First-principles data

Crystal & Symmetry & Theory & Heat of formation [eV atom⁻¹] \\
\hline
Gd2Au2In & P4/mbm & r2SCAN & -0.9 \\